According to r²SCAN, a (110)-cut slab of Sr2Cu (about 8 Å thick, with Mg for the outermost Cu) has a density of states within about 0.2 eV of the Fermi level of 1.215 states/eV per atom.
According to HSE, a (100) film of ScZr2Co (about 9 Å thick (on the ordered crystal's own axes)) (remark: doubtful: a missing or small moment may come from starting with too little spin, or none) has a density of states within about 0.2 eV of the Fermi level of 0.836 states/eV per atom.
According to r2SCAN+rVV10, a Hf2Ni4ZnGa(11-20) slab in #164 (10.1 Å film) has a density of states within about 0.2 eV of the Fermi level of 0.618 states/eV per atom.
According to MS-B86bl, DyCuSb2 in #129 has a density of states within about 0.2 eV of the Fermi level of 0.860 states/eV per atom, a spin polarisation near the Fermi level of -67.03 % and a largest spin moment on one atom of 4.516 μB.